Simulation summary

Fe₅Ni₃Pt₂ (R3̄m) by EAM (force field) => shear modulus (Hill average) 62.09 GPa, Young's modulus (Hill average) 168.1 GPa, elastic constant C11 318.9 GPa, elastic constant C12 144.9 GPa, elastic constant C13 112.2 GPa, elastic constant C33 346.8 GPa
Li₈SnO₆ (P6₃cm) by rigid-ion Morse (force field) => shear modulus (Hill average) 21.32 GPa, Young's modulus (Hill average) 59.79 GPa, elastic constant C11 125.2 GPa, elastic constant C12 100.7 GPa, elastic constant C13 75.90 GPa, elastic constant C33 165.2 GPa
Cs3RbLi2In2Br12 (R3m), on the lattice of Cs3RbLi2In2Cl12 by r2SCAN => mean distance to the nearest neighbour 2.801 Å, mean distance from the Br site to its 2 nearest neighbours 2.611 Å
CaCdGeP2 (P63mc) by PBE => shear modulus (Hill average) 25.73 GPa, Young's modulus (Hill average) 65.94 GPa, elastic constant C11 92.93 GPa, elastic constant C12 30.02 GPa, elastic constant C13 31.41 GPa, elastic constant C33 81.53 GPa
FeSbO₄ (Cmmm), under uniaxial strain of -1.2% in the [010] direction by rSCAN => largest spin moment on one atom 4.135 μB
PtNiAl₂ (P4/mmm), shear strain of +2.25% between the [010] and [001] directions by LDA => density of states within about 0.2 eV of the Fermi level 0.379 states/eV per atom, mean Fermi velocity 7.629 10⁵ m/s
WO3 (P4/nmm), -1.5% biaxial strain in the (100) plane by PBE+SOC => electron effective mass 0.24 electron masses; vs experiment: unstrained WO3 (P21/c): electron mass = 0.9 m_e (298 K, approximate value)
Cu₂InGaO₄ (P3̄m1) by GW (G0W0@PBEsol) => calculated band gap 1.37 eV
FeCl2 (C2/m), +1% uniaxial strain along [010] by rev-vdW-DF2 (remark: not the ground state) => largest spin moment on one atom 3.445 μB; vs experiment: unstrained FeCl2 (hexagonal, R-3m): ordered moment = 4.4 μB (for Fe, neutron diffraction)
In₃P₂As (C222), under uniaxial strain of +0.5% in the [010] direction by PBE (remark: doubtful: the gap is so narrow that the bands may be crossed or inverted) => calculated band gap 0.07 eV
Ga₅P₂As₂Sb (R3m), (101̄0) plane strained biaxially by -2.4% by GFN1-xTB (tight binding) => volume 23.6 Å³ per atom
ordered TaSe₁.₅S₀.₅, sheet by revPBE => calculated band gap 0.00 eV
TaSiC2 (R3m) by PBE => formation energy 0.06 eV per atom
MnFeAlAs (P2₁), under uniaxial strain of -1% in the [100] direction by PET-OMat-S (machine-learned potential) => energy relative to the unstrained cell 0.698 meV/atom, uniaxial stress, positive in tension -1.742 GPa
defect chalcopyrite HgGa₂S₄ (I4̄), (001) plane strained biaxially by +1% by PBEsol => lattice constant a 5.566 Å, lattice constant c 10.12 Å, density 4.963 g/cm³, mean distance to the nearest neighbour 2.324 Å, shortest distance from Ga to its first shell of neighbours 2.287 Å, longest distance from Ga to its first shell of neighbours 2.288 Å; vs experiment: unstrained HgGa2S4 (chalcopyrite type, I-4): density = 4.95 g/cm³; unstrained HgGa2S4 (defect chalcopyrite, I-4): a = 5.507, c = 10.23 Å (298 K)
InP (P4/nmm) by PBE+D3(BJ) => calculated band gap 0.00 eV; vs experiment: InP (F-43m): band gap = 1.3 eV (p-type)